Computed values

According to r2SCAN+rVV10, K2Ag2SnTe4 in Fmm2 has an atomic volume of 31.6 Å³ per atom.